DFT results

compound  space group  case  method  volume per atom [Å3/atom]
Ge2PtS4Se2  P-3m1  -  LDA  18.8
La2CrN2O2  P-6m2  at 3 GPa  PBEsol  13.9